DFT results

Compound	Space group	Functional	Remark	Result
Sc5FeN6	P-3m1, No. 164	PBE	-	largest local spin magnetic moment μ_spin 0.974 Bohr magnetons
Nb4TaC2N3	P-6m2	PET-OMat-S (machine-learned potential)	-	mean atomic volume 11.3 Å3/atom
Sn5GePb4	Imm2, No. 44	PET-MAD-S 1.6 (machine-learned potential)	without LO-TO splitting	highest-frequency Γ mode without LO–TO splitting 198 cm^-1
LuNi4As2	P42/mnm, No. 136	PBE	-	largest local spin magnetic moment μ_spin 0.000 Bohr magnetons